Relaxed structures from a DFT study of interstitial H in amorphous In-Sn oxide (In:Sn = 1:1)

They can include metastable forms and reference structures, such as a clean host or a free molecule. Learned potentials proposed many of the starting structures, and made any amorphous part.

A periodic cell (HIn28O98Sn28, charge +1), relaxed in r2SCAN:
155
Lattice="12.5843 0 0 0 12.5843 0 0 0 12.5843" pbc="T T T"
O 10.147 11.6 0.112
O 7.018 4.513 0.217
Sn 2.775 5.202 0.155
Sn 10.52 7.371 0.205
O 8.603 1.843 0.299
In 11.969 10.499 0.337
In 9.012 4.035 0.775
Sn 10.467 0.858 0.938
O 11.785 3.162 0.957
O 2.112 3.404 0.957
In 8.617 10.54 1.036
O 5.099 2.823 1.093
O 6.538 7.341 1.091
In 4.521 7.834 1.149
O 1.248 10.166 1.148
O 12.34 0.109 1.25
Sn 6.624 1.379 1.164
O 1.255 5.898 1.303
O 9.146 8.478 1.306
O 9.921 5.834 1.366
O 4.694 10.998 1.415
O 2.42 0.241 1.507
O 11.804 8.273 1.529
O 7.378 12.166 1.552
O 4.236 5.599 1.75
In 3.394 2.022 1.843
Sn 6.031 4.456 2.001
Sn 2.88 10.725 2.134
Sn 0.534 4.089 2.183
In 1.119 7.885 2.3
O 3.094 8.705 2.291
O 7.095 9.686 2.334
O 7.225 2.807 2.52
O 9.766 3.583 2.646
Sn 7.756 7.786 2.696
O 10.127 10.731 2.684
O 9.794 0.892 2.794
O 5.459 0.749 2.921
O 7.353 5.709 2.998
Sn 6.203 11.345 3.026
In 0.656 0.233 3.132
In 10.734 8.875 3.32
O 0.58 2.311 3.421
O 12.106 5.247 3.422
Sn 10.156 5.371 3.426
O 2.222 4.267 3.532
O 9.537 7.26 3.713
O 2.16 11.476 3.804
O 3.243 1.855 3.906
O 5.118 4.127 3.891
Sn 3.556 5.697 3.857
O 0.109 9.189 3.907
O 1.896 6.875 3.962
In 8.673 2.505 4.057
O 4.919 7.082 4.065
O 4.774 10.44 4.164
Sn 9.931 12.019 4.224
O 7.728 11.73 4.425
Sn 5.114 2.048 4.563
O 7.228 8.099 4.62
O 11.97 12.531 4.743
Sn 1.815 2.869 4.914
O 9.175 4.449 5.007
In 6.609 6.087 4.958
O 10.459 10.273 5.339
O 9.5 1.08 5.369
O 6.897 1.921 5.409
In 5.412 8.839 5.429
O 11.769 6.914 5.456
In 3.236 11.164 5.598
O 4.632 0.249 5.723
Sn 1.095 6.274 5.704
Sn 12.533 9.557 5.835
O 0.703 4.214 5.889
O 3.088 5.605 5.919
In 6.811 12.383 6.245
O 1.925 1.33 6.274
O 1.142 11.093 6.303
O 4.316 2.842 6.407
O 6.816 4.716 6.441
O 1.319 8.183 6.423
Sn 0.194 0.288 6.723
O 8.977 6.854 6.788
O 5.79 7.119 6.783
O 3.759 9.428 6.778
O 6.203 10.451 6.825
O 11.74 2.116 7.001
Sn 8.769 4.78 6.981
Sn 10.953 6.894 7.24
Sn 9.761 1.263 7.335
In 9.708 10.473 7.327
Sn 3.778 1.178 7.428
O 10.709 4.846 7.44
O 11.313 8.933 7.427
O 11.029 12.184 7.418
In 6.347 3.007 7.51
In 4.379 5.69 7.549
O 8.501 2.85 7.562
O 8.436 12.236 7.58
Sn 12.523 3.831 7.744
O 0.403 5.972 7.876
O 5.817 1.047 8.015
O 3.453 11.859 7.969
In 7.385 7.532 8.153
In 2.114 8.477 8.283
O 1.854 3.442 8.383
Sn 4.939 10.228 8.365
O 8.463 9.298 8.498
O 0.729 0.342 8.716
O 0.641 10.047 8.738
O 5.183 4.245 8.81
O 8.101 5.537 8.89
O 3.253 6.804 8.873
O 5.867 8.602 9.181
O 10.232 1.56 9.251
O 10.909 7.148 9.269
O 3.727 1.625 9.61
O 3.367 9.646 9.601
O 10.423 10.719 9.577
In 1.963 11.396 9.562
O 11.9 4.221 9.665
Sn 11.719 9.108 9.686
In 11.525 12.545 9.823
In 8.173 10.789 9.938
O 5.84 11.31 9.891
Sn 0.218 6.064 10.032
O 0.838 7.901 10.035
In 6.118 0.858 10.103
H 3.453 0.83 10.21
Sn 2.547 3.266 10.201
In 9.668 5.615 10.237
O 7.132 2.726 10.28
In 4.284 7.757 10.428
O 8.106 0.176 10.524
Sn 8.987 1.947 10.8
In 6.049 4.481 10.805
O 6.055 6.568 10.853
O 1.483 4.865 11.082
O 1.204 2.096 11.155
O 0.268 11.554 11.188
O 3.106 12.185 11.156
O 9.68 3.81 11.317
O 3.963 4.104 11.382
In 12.017 3.3 11.537
O 8.87 7.073 11.523
O 10.938 1.378 11.604
O 11.448 5.971 11.582
O 11.222 8.964 11.636
O 7.792 9.836 11.741
Sn 7.094 7.973 11.848
In 4.91 11.156 11.889
O 5.171 9.019 11.995
O 5.642 0.586 12.133
O 3.335 7.021 12.169
In 1.395 0.356 12.291

A periodic cell (HIn28O98Sn28, charge +1), relaxed in HSE06:
155
Lattice="12.5843 0 0 0 12.5843 0 0 0 12.5843" pbc="T T T"
Sn 2.803 5.19 0.145
O 10.134 11.545 0.124
O 7.03 4.532 0.241
Sn 10.519 7.401 0.204
O 8.577 1.832 0.311
In 11.98 10.477 0.259
O 1.402 10.63 0.731
In 9.04 4.062 0.753
Sn 10.41 0.789 0.94
O 11.797 3.268 0.945
O 2.142 3.442 0.976
In 8.588 10.533 1.048
O 5.123 2.824 1.098
O 6.492 7.401 1.129
In 4.447 7.847 1.148
Sn 6.623 1.376 1.171
O 12.287 0.129 1.271
O 1.285 5.884 1.297
O 9.173 8.495 1.346
O 9.919 5.876 1.363
O 4.663 10.966 1.417
O 11.868 8.376 1.481
O 2.415 0.341 1.576
O 7.357 12.16 1.556
O 4.245 5.6 1.767
In 3.408 2.076 1.852
Sn 6.047 4.454 2.015
O 2.874 8.712 2.134
Sn 2.833 10.738 2.078
Sn 0.55 4.102 2.171
In 1.015 7.658 2.441
O 7.116 9.701 2.368
O 7.212 2.796 2.546
O 9.744 3.63 2.632
Sn 7.75 7.795 2.708
O 10.089 10.77 2.71
O 9.771 0.906 2.794
O 5.461 0.741 2.932
O 7.34 5.731 3.011
Sn 6.198 11.349 3.038
In 0.662 0.287 3.106
O 12.118 5.367 3.309
In 10.706 8.923 3.28
O 0.569 2.357 3.425
Sn 10.17 5.397 3.417
O 2.209 4.285 3.56
O 9.554 7.284 3.706
O 2.103 11.417 3.761
O 3.247 1.892 3.913
O 5.114 4.108 3.884
Sn 3.588 5.655 3.9
O 0.066 9.097 3.934
In 8.685 2.53 4.047
O 1.952 6.853 4.069
O 4.905 7.075 4.102
O 4.779 10.421 4.156
Sn 9.93 12.053 4.24
O 7.714 11.75 4.431
Sn 5.112 2.026 4.569
O 7.22 8.106 4.619
O 11.981 0.001 4.724
Sn 1.805 2.872 4.918
O 9.249 4.45 5.009
In 6.617 6.114 4.97
O 10.482 10.324 5.349
O 9.515 1.118 5.362
O 6.885 1.913 5.414
In 5.422 8.851 5.447
O 11.826 6.826 5.507
In 3.224 11.144 5.556
O 4.614 0.227 5.717
Sn 1.149 6.246 5.809
Sn 12.536 9.533 5.847
O 0.725 4.202 5.928
O 3.128 5.563 5.97
In 6.808 12.381 6.247
O 1.922 1.335 6.261
O 1.125 11.086 6.266
O 4.333 2.807 6.417
O 6.865 4.707 6.396
O 1.316 8.171 6.471
Sn 0.192 0.293 6.69
O 9 6.847 6.77
O 5.822 7.121 6.792
O 3.769 9.443 6.754
O 6.193 10.464 6.832
O 11.737 2.119 7.023
Sn 8.792 4.784 6.976
Sn 10.958 6.875 7.245
Sn 9.76 1.282 7.331
In 9.715 10.492 7.325
Sn 3.789 1.155 7.426
O 11.306 8.919 7.396
O 11.033 12.206 7.413
In 6.352 3.004 7.468
O 10.716 4.84 7.49
O 8.454 12.258 7.533
O 8.505 2.862 7.558
In 4.422 5.713 7.583
Sn 12.523 3.816 7.78
O 0.428 5.929 7.928
O 5.819 1.053 8.023
O 3.455 11.853 7.972
In 7.412 7.542 8.148
In 2.11 8.465 8.321
O 1.82 3.403 8.444
Sn 4.934 10.226 8.361
O 8.442 9.327 8.469
O 0.73 0.324 8.667
O 0.643 10.02 8.739
O 5.276 4.276 8.789
O 8.141 5.577 8.876
O 3.28 6.819 8.876
O 5.867 8.595 9.162
O 10.215 1.543 9.261
O 10.902 7.155 9.252
O 10.419 10.688 9.538
In 1.95 11.4 9.534
O 3.707 1.613 9.592
O 3.369 9.641 9.582
O 11.916 4.19 9.711
Sn 11.716 9.086 9.661
In 11.513 12.532 9.743
O 5.839 11.293 9.894
O 0.817 7.871 10.033
In 8.174 10.757 9.961
In 6.14 0.832 10.103
Sn 0.22 6.031 10.066
H 3.455 0.814 10.18
O 7.126 2.701 10.329
Sn 2.505 3.197 10.251
In 9.663 5.634 10.259
In 4.309 7.762 10.421
O 8.121 0.155 10.504
Sn 8.979 1.938 10.819
In 6.04 4.46 10.817
O 6.061 6.554 10.871
O 1.489 4.843 11.106
O 0.194 11.575 11.102
O 3.111 12.158 11.122
O 1.224 2.013 11.235
O 9.655 3.813 11.31
O 3.955 4.071 11.361
In 12.042 3.206 11.546
O 10.882 1.376 11.64
O 11.425 6.019 11.572
O 8.855 7.085 11.553
O 11.204 8.96 11.602
O 7.787 9.801 11.753
Sn 7.068 7.954 11.878
In 4.886 11.153 11.886
O 5.153 9.015 11.997
O 5.659 0.563 12.134
O 3.372 6.981 12.143
In 1.421 0.175 12.342

A periodic cell (HIn28O98Sn28, charge +1), relaxed in r2SCAN:
155
Lattice="12.5843 0 0 0 12.5843 0 0 0 12.5843" pbc="T T T"
Sn 2.764 5.163 0.14
O 10.143 11.639 0.107
O 7.008 4.521 0.215
Sn 10.5 7.385 0.197
O 8.587 1.841 0.298
In 11.954 10.515 0.379
In 8.998 4.036 0.746
Sn 10.476 0.894 0.95
O 11.793 3.154 0.955
O 2.107 3.378 0.977
In 8.616 10.557 1.014
O 5.099 2.83 1.092
O 6.553 7.349 1.088
In 4.522 7.798 1.135
Sn 6.613 1.375 1.164
O 1.22 10.15 1.211
O 12.339 0.123 1.265
O 9.888 5.84 1.347
O 1.254 5.878 1.299
O 9.151 8.497 1.308
O 11.799 8.252 1.506
O 4.715 10.991 1.455
O 2.41 0.241 1.562
O 7.385 12.174 1.564
O 4.235 5.586 1.742
In 3.413 2.011 1.853
Sn 6.038 4.452 2.002
Sn 2.887 10.719 2.139
Sn 0.53 4.086 2.206
In 1.128 7.902 2.253
O 3.112 8.699 2.268
O 7.129 9.698 2.351
O 7.22 2.802 2.52
O 9.756 3.569 2.613
Sn 7.757 7.788 2.698
O 10.153 10.75 2.666
O 9.798 0.895 2.812
O 5.456 0.752 2.929
O 7.364 5.703 2.999
Sn 6.213 11.346 3.032
In 0.696 0.244 3.13
In 10.727 8.875 3.276
O 12.084 5.26 3.436
Sn 10.129 5.361 3.386
O 0.564 2.319 3.461
O 2.207 4.268 3.555
O 9.544 7.257 3.704
Sn 3.561 5.689 3.834
O 0.118 9.189 3.836
O 2.182 11.463 3.823
O 3.244 1.86 3.916
O 5.121 4.133 3.889
O 1.904 6.881 3.92
In 8.673 2.493 4.049
O 4.918 7.078 4.06
O 4.81 10.439 4.191
Sn 9.938 12.011 4.233
O 7.755 11.744 4.441
Sn 5.12 2.051 4.577
O 7.232 8.081 4.624
O 11.999 12.526 4.737
Sn 1.828 2.862 4.942
O 9.215 4.425 4.991
In 6.593 6.071 4.953
O 10.471 10.238 5.325
O 9.579 1.117 5.389
O 6.919 1.905 5.394
In 5.427 8.827 5.439
O 11.817 7.091 5.491
In 3.257 11.144 5.61
O 4.622 0.252 5.726
Sn 1.119 6.298 5.66
Sn 12.529 9.406 5.776
O 0.681 4.241 5.873
O 3.082 5.596 5.9
In 6.764 12.367 6.243
O 1.881 1.296 6.28
O 1.144 10.949 6.285
O 4.302 2.848 6.383
O 6.862 4.683 6.404
O 1.417 8.172 6.401
Sn 0.232 0.102 6.669
O 8.996 6.867 6.772
O 5.797 7.098 6.784
O 3.782 9.412 6.779
O 6.209 10.433 6.836
Sn 8.798 4.782 6.954
O 11.854 2.146 7.308
Sn 10.952 6.935 7.269
In 9.73 10.435 7.321
O 10.996 12.211 7.338
Sn 9.628 1.181 7.37
O 10.759 4.885 7.356
Sn 3.794 1.194 7.461
In 6.346 3.03 7.544
O 11.362 8.954 7.467
O 8.518 2.858 7.584
In 4.341 5.718 7.551
O 8.396 12.154 7.584
Sn 0.015 4.03 7.77
O 0.421 6.075 7.894
O 3.423 11.848 7.945
O 5.878 1.036 7.966
H 12.129 1.744 8.166
In 7.389 7.518 8.154
In 2.098 8.512 8.299
O 1.855 3.522 8.398
Sn 4.931 10.215 8.367
O 8.463 9.288 8.493
O 0.632 0.331 8.702
O 5.232 4.331 8.791
O 0.674 10.095 8.807
O 8.149 5.534 8.861
O 3.224 6.82 8.88
O 5.883 8.599 9.188
O 10.184 1.485 9.258
O 10.92 7.165 9.298
O 3.806 1.708 9.454
O 10.4 10.722 9.549
O 3.379 9.635 9.597
In 2.017 11.46 9.613
O 11.859 4.285 9.67
Sn 11.735 9.143 9.716
In 8.081 10.822 9.884
O 5.795 11.322 9.887
In 11.475 12.505 9.932
In 5.918 0.907 10.108
Sn 0.238 6.095 10.111
O 0.846 7.931 10.083
Sn 2.606 3.16 10.175
In 9.686 5.609 10.239
O 7.068 2.729 10.273
In 4.28 7.756 10.425
O 7.992 0.202 10.497
Sn 8.916 1.935 10.797
In 6.03 4.493 10.812
O 6.058 6.572 10.852
O 1.206 2.048 11.129
O 1.462 4.799 11.09
O 0.237 11.554 11.23
O 9.652 3.795 11.294
O 3.961 4.081 11.378
O 3.031 11.934 11.36
In 12.052 3.297 11.53
O 8.866 7.076 11.511
O 10.92 1.403 11.601
O 11.449 5.978 11.619
O 11.201 8.996 11.65
O 7.787 9.853 11.717
Sn 7.093 7.986 11.836
In 4.906 11.13 11.918
O 5.174 8.999 12.001
O 5.598 0.577 12.164
O 3.328 6.986 12.156
In 1.417 0.336 12.32

A periodic cell (HIn28O98Sn28, charge +1), relaxed in HSE06:
155
Lattice="12.5843 0 0 0 12.5843 0 0 0 12.5843" pbc="T T T"
Sn 2.778 5.156 0.131
O 10.123 11.591 0.122
O 7.011 4.531 0.236
Sn 10.493 7.409 0.197
O 8.562 1.828 0.304
In 11.934 10.48 0.312
In 9.02 4.057 0.72
Sn 10.403 0.837 0.944
O 11.789 3.286 0.929
O 1.293 10.629 0.932
O 2.119 3.422 0.993
In 8.58 10.548 1.022
O 5.107 2.826 1.102
O 6.506 7.403 1.122
In 4.454 7.81 1.136
Sn 6.6 1.368 1.174
O 12.279 0.21 1.273
O 1.271 5.871 1.299
O 9.877 5.874 1.345
O 9.164 8.509 1.331
O 11.848 8.346 1.461
O 4.679 10.95 1.458
O 2.421 0.332 1.616
O 7.358 12.164 1.563
O 4.235 5.587 1.761
In 3.405 2.074 1.868
Sn 6.046 4.447 2.012
O 2.901 8.703 2.119
Sn 2.85 10.729 2.125
Sn 0.529 4.101 2.194
In 1.034 7.688 2.387
O 7.144 9.709 2.381
O 7.198 2.788 2.538
O 9.722 3.602 2.596
Sn 7.752 7.794 2.704
O 10.119 10.775 2.687
O 9.757 0.898 2.809
O 5.459 0.737 2.944
O 7.349 5.721 3.003
Sn 6.205 11.346 3.042
In 0.687 0.275 3.092
In 10.708 8.917 3.253
O 0.549 2.35 3.449
O 12.08 5.342 3.354
Sn 10.126 5.376 3.369
O 2.19 4.279 3.578
O 9.56 7.277 3.688
O 0.099 9.116 3.843
O 2.147 11.44 3.808
O 3.249 1.901 3.929
O 5.118 4.116 3.883
Sn 3.586 5.644 3.875
In 8.675 2.507 4.038
O 1.947 6.85 4.028
O 4.899 7.068 4.093
O 4.808 10.419 4.18
Sn 9.928 12.032 4.242
O 7.741 11.753 4.445
Sn 5.119 2.028 4.582
O 7.224 8.082 4.615
O 12.002 12.556 4.706
Sn 1.795 2.855 4.935
O 9.263 4.43 4.985
In 6.596 6.092 4.956
O 10.493 10.264 5.329
O 9.588 1.141 5.38
O 6.913 1.903 5.391
O 11.892 7.065 5.548
In 5.441 8.84 5.452
In 3.254 11.133 5.589
O 4.617 0.234 5.724
Sn 1.189 6.277 5.784
Sn 12.539 9.354 5.785
O 0.712 4.238 5.918
O 3.135 5.562 5.954
In 6.772 12.367 6.247
O 1.868 1.294 6.257
O 1.123 10.924 6.253
O 4.34 2.815 6.398
O 6.899 4.689 6.372
O 1.442 8.167 6.459
Sn 0.234 0.082 6.621
O 9.027 6.867 6.749
O 5.836 7.111 6.79
O 3.803 9.43 6.763
O 6.208 10.446 6.843
Sn 8.819 4.791 6.943
O 11.858 2.149 7.319
Sn 10.96 6.921 7.277
In 9.747 10.456 7.318
O 11.005 12.234 7.319
Sn 9.641 1.201 7.359
O 10.772 4.882 7.379
Sn 3.82 1.178 7.462
In 6.356 3.026 7.497
O 11.363 8.944 7.453
O 8.423 12.176 7.54
O 8.528 2.872 7.565
In 4.405 5.744 7.584
Sn 0.01 4.007 7.807
O 0.45 6.034 7.936
O 3.419 11.85 7.939
O 5.893 1.036 7.966
H 12.206 1.698 8.126
In 7.426 7.536 8.144
In 2.102 8.501 8.352
Sn 4.937 10.208 8.364
O 1.811 3.459 8.466
O 8.457 9.319 8.469
O 0.624 0.32 8.652
O 5.318 4.349 8.775
O 8.197 5.578 8.838
O 0.688 10.07 8.82
O 3.264 6.832 8.884
O 5.897 8.592 9.177
O 10.165 1.474 9.257
O 10.921 7.165 9.284
O 3.827 1.711 9.44
O 10.411 10.705 9.517
O 3.395 9.633 9.585
In 2.006 11.476 9.582
O 11.863 4.267 9.713
Sn 11.736 9.128 9.693
In 8.076 10.798 9.902
O 5.796 11.308 9.886
In 11.462 12.504 9.871
In 5.936 0.888 10.106
Sn 0.234 6.066 10.145
O 0.827 7.9 10.082
Sn 2.586 3.083 10.219
O 7.06 2.706 10.317
In 9.681 5.625 10.26
In 4.311 7.759 10.422
O 8.006 0.185 10.477
Sn 8.908 1.928 10.806
In 6.02 4.471 10.825
O 6.062 6.557 10.874
O 1.461 4.779 11.113
O 1.238 1.965 11.204
O 0.174 11.559 11.168
O 9.607 3.801 11.281
O 3.039 11.937 11.306
O 3.95 4.055 11.365
In 12.098 3.209 11.534
O 8.849 7.083 11.536
O 10.868 1.403 11.62
O 11.424 6.025 11.614
O 11.176 8.985 11.612
O 7.779 9.821 11.724
Sn 7.071 7.968 11.864
In 4.878 11.128 11.915
O 5.156 8.996 12.006
O 3.357 6.952 12.135
O 5.616 0.554 12.163
In 1.419 0.155 12.389

A periodic cell (HIn28O98Sn28, charge -1), relaxed in r2SCAN:
155
Lattice="12.5843 0 0 0 12.5843 0 0 0 12.5843" pbc="T T T"
Sn 2.777 5.106 0.102
Sn 10.414 7.342 0.122
O 10.102 11.549 0.106
O 7.042 4.611 0.209
O 8.546 1.829 0.275
In 11.868 10.343 0.295
In 9.015 3.987 0.829
O 1.268 10.573 0.794
Sn 10.421 0.803 0.915
O 11.772 3.142 0.974
O 2.149 3.354 1.007
O 8.802 8.359 1.02
Sn 6.639 1.409 1.147
O 5.159 2.909 1.052
In 8.584 10.514 1.056
O 1.234 5.751 1.216
O 6.344 7.349 1.219
In 4.326 7.863 1.16
O 12.272 0.162 1.293
O 9.809 5.85 1.36
O 11.655 8.354 1.382
O 4.608 10.91 1.496
O 7.292 12.136 1.473
O 2.394 0.264 1.568
In 3.509 1.93 1.701
O 4.169 5.594 1.77
Sn 6.038 4.548 1.976
Sn 2.728 10.726 2.097
Sn 0.549 3.983 2.215
O 2.729 8.664 2.185
In 0.699 7.421 2.304
O 7.302 2.915 2.43
O 7.125 9.727 2.425
O 9.652 0.888 2.734
O 9.87 3.62 2.712
Sn 7.713 7.814 2.724
O 10.113 10.66 2.685
O 5.451 0.827 2.843
O 7.361 5.743 3.035
Sn 6.131 11.386 2.999
In 0.601 0.323 3.15
O 12.127 5.487 3.142
Sn 10.164 5.475 3.412
O 0.579 2.368 3.541
O 2.125 4.36 3.642
O 9.582 7.4 3.597
O 0.198 8.961 3.726
O 3.282 1.941 3.763
O 2.075 11.517 3.805
O 5.149 4.21 3.894
Sn 3.56 5.682 3.876
In 10.77 9.062 3.875
In 8.645 2.576 4.056
O 1.857 6.907 4.089
O 4.845 7.131 4.11
O 4.793 10.493 4.225
Sn 9.765 12.037 4.184
O 7.6 11.877 4.365
Sn 5.093 2.117 4.553
O 7.214 8.067 4.656
O 11.868 12.476 4.699
Sn 1.897 8.944 4.814
Sn 1.989 2.852 5.009
O 9.137 4.565 4.965
In 6.552 6.066 4.987
O 9.46 1.128 5.337
O 6.886 1.997 5.321
O 9.913 10.34 5.306
O 11.714 6.637 5.458
In 5.468 8.91 5.491
In 3.29 11.3 5.637
O 4.638 0.365 5.707
O 0.671 4.068 5.926
O 3.094 5.567 5.942
Sn 1.051 6.062 5.858
O 1.884 1.162 6.166
O 3.911 2.9 6.202
In 6.782 12.485 6.244
O 1.142 11.022 6.33
O 6.784 4.651 6.457
O 1.3 7.953 6.51
Sn 0.121 0.217 6.631
O 8.959 6.883 6.818
O 5.815 7.127 6.795
O 3.759 9.415 6.83
O 6.15 10.546 6.833
Sn 8.765 4.821 6.935
O 11.674 2.058 6.99
Sn 10.949 6.927 7.248
H 0.929 10.555 7.196
Sn 9.731 1.234 7.311
In 9.696 10.439 7.347
O 10.982 12.16 7.398
Sn 3.725 1.287 7.455
O 8.562 2.883 7.542
O 10.684 4.833 7.455
In 4.371 5.77 7.565
O 11.167 8.888 7.601
O 8.39 12.267 7.572
Sn 12.442 3.733 7.796
O 5.814 1.185 7.931
In 6.509 3.135 7.907
O 0.443 5.812 7.939
O 3.475 11.902 7.92
In 7.382 7.526 8.236
In 2.088 8.445 8.345
O 1.744 3.248 8.405
Sn 4.906 10.245 8.387
O 8.358 9.342 8.524
O 0.698 0.307 8.648
O 0.699 10.071 8.692
O 5.153 4.381 8.863
O 8.041 5.472 8.86
O 3.244 6.797 8.935
O 10.162 1.528 9.245
O 5.81 8.597 9.154
O 10.924 6.956 9.289
O 3.804 1.711 9.467
Sn 11.671 9.132 9.589
O 3.341 9.647 9.614
O 10.344 10.765 9.568
In 2.005 11.469 9.579
O 11.811 4.134 9.713
In 11.502 12.545 9.774
In 8.097 10.845 9.944
O 5.759 11.345 9.902
O 0.755 7.879 9.999
In 5.829 0.902 10.116
Sn 0.159 6.011 10.063
O 7.019 2.768 10.187
Sn 2.516 3.065 10.206
In 9.652 5.5 10.19
O 7.906 0.237 10.52
In 4.307 7.784 10.457
Sn 8.902 1.928 10.773
In 5.993 4.547 10.879
O 6.074 6.628 10.926
O 1.448 4.741 11.053
O 0.133 11.483 11.108
O 1.197 1.934 11.231
O 9.575 3.768 11.335
O 3.051 11.966 11.301
O 3.937 4.002 11.376
O 8.827 7.014 11.396
O 11.09 8.919 11.499
O 10.856 1.363 11.599
In 12.06 3.2 11.561
O 11.438 5.904 11.645
O 7.656 9.894 11.744
In 4.881 11.124 11.943
Sn 7.143 7.967 12.034
O 3.303 6.937 12.129
O 5.107 9.009 12.061
O 5.512 0.622 12.193
In 1.346 0.085 12.36

A periodic cell (HIn28O98Sn28, charge -1), relaxed in HSE06:
155
Lattice="12.5843 0 0 0 12.5843 0 0 0 12.5843" pbc="T T T"
Sn 2.775 5.119 0.101
Sn 10.404 7.337 0.113
O 10.121 11.513 0.149
O 6.999 4.6 0.222
In 11.878 10.3 0.246
O 8.515 1.814 0.269
In 8.974 3.99 0.79
O 1.222 10.614 0.842
Sn 10.396 0.772 0.916
O 11.807 3.226 0.966
O 2.168 3.383 1.019
O 8.8 8.35 1.027
Sn 6.617 1.388 1.147
O 5.143 2.875 1.06
In 4.312 7.879 1.138
In 8.582 10.499 1.08
O 1.264 5.767 1.246
O 6.331 7.394 1.22
O 12.27 0.258 1.301
O 9.778 5.846 1.334
O 11.674 8.334 1.332
O 2.402 0.271 1.545
O 4.592 10.915 1.494
O 7.286 12.125 1.472
In 3.483 1.94 1.717
O 4.177 5.591 1.778
Sn 6.014 4.514 1.99
Sn 2.718 10.738 2.1
Sn 0.57 3.999 2.219
O 2.73 8.685 2.163
In 0.658 7.394 2.338
O 7.266 2.887 2.435
O 7.138 9.727 2.445
O 9.648 0.871 2.731
O 9.813 3.614 2.658
Sn 7.705 7.806 2.72
O 10.087 10.65 2.726
O 5.452 0.803 2.851
O 7.326 5.744 3.026
Sn 6.136 11.381 2.998
O 12.098 5.483 3.124
In 0.587 0.337 3.153
Sn 10.139 5.453 3.357
O 0.604 2.378 3.539
O 9.583 7.384 3.578
O 2.127 4.361 3.66
O 3.288 1.946 3.768
O 0.158 8.907 3.754
O 2.079 11.551 3.791
O 5.13 4.191 3.889
Sn 3.558 5.674 3.877
In 10.737 9.063 3.91
In 8.638 2.567 4.036
O 1.859 6.893 4.103
O 4.832 7.113 4.147
O 4.816 10.493 4.227
Sn 9.758 12.042 4.199
O 7.603 11.876 4.364
Sn 5.091 2.098 4.552
O 7.204 8.054 4.642
O 11.871 12.493 4.709
Sn 1.89 8.921 4.807
O 9.186 4.543 4.939
Sn 1.996 2.848 5.017
In 6.535 6.068 4.982
O 9.475 1.146 5.328
O 6.882 1.979 5.296
O 9.922 10.357 5.33
O 11.773 6.637 5.502
In 5.485 8.921 5.493
In 3.289 11.283 5.619
O 4.633 0.351 5.713
Sn 1.085 6.056 5.899
O 0.707 4.068 5.955
O 3.115 5.559 5.955
O 1.875 1.184 6.186
O 3.909 2.874 6.193
In 6.785 12.486 6.234
O 1.155 11.057 6.35
O 6.829 4.645 6.422
O 1.36 7.94 6.531
Sn 0.124 0.234 6.638
O 8.99 6.88 6.792
O 5.838 7.128 6.795
O 3.791 9.442 6.809
O 6.165 10.556 6.84
Sn 8.794 4.824 6.9
O 11.678 2.063 7.016
H 0.945 10.576 7.195
Sn 9.735 1.246 7.306
Sn 10.961 6.915 7.252
In 9.705 10.457 7.363
O 10.987 12.176 7.4
Sn 3.746 1.279 7.451
O 8.578 2.898 7.533
O 10.7 4.83 7.452
O 8.404 12.287 7.531
In 4.382 5.807 7.571
O 11.156 8.876 7.612
Sn 12.449 3.736 7.809
O 5.823 1.219 7.923
In 6.536 3.162 7.916
O 3.486 11.912 7.934
O 0.457 5.795 7.968
In 7.407 7.536 8.209
O 1.725 3.249 8.441
In 2.079 8.441 8.376
Sn 4.914 10.245 8.377
O 8.356 9.359 8.515
O 0.688 0.292 8.655
O 0.7 10.062 8.716
O 5.201 4.428 8.848
O 8.074 5.502 8.823
O 3.271 6.822 8.939
O 5.823 8.596 9.132
O 10.146 1.499 9.255
O 10.923 6.938 9.279
O 3.811 1.734 9.452
Sn 11.669 9.115 9.575
O 3.35 9.649 9.591
O 10.347 10.753 9.562
In 2.01 11.474 9.563
O 11.814 4.117 9.73
In 11.494 12.528 9.751
O 5.75 11.342 9.899
O 0.735 7.857 9.994
In 8.088 10.826 9.961
In 5.842 0.895 10.098
Sn 0.144 5.993 10.071
O 7.012 2.767 10.188
Sn 2.512 3.061 10.217
In 9.64 5.507 10.189
O 7.911 0.228 10.487
In 4.337 7.797 10.451
Sn 8.893 1.919 10.776
In 5.973 4.548 10.886
O 6.08 6.63 10.945
O 1.449 4.753 11.061
O 0.105 11.503 11.121
O 1.212 1.939 11.253
O 9.524 3.772 11.315
O 3.013 11.941 11.302
O 3.925 4.014 11.368
O 8.819 7.013 11.403
O 11.079 8.902 11.47
O 10.825 1.382 11.627
In 12.073 3.181 11.57
O 11.414 5.913 11.63
O 7.68 9.87 11.75
In 4.848 11.138 11.94
Sn 7.145 7.964 12.044
O 5.101 9.029 12.049
O 3.33 6.929 12.118
O 5.531 0.602 12.169
In 1.323 0.082 12.37
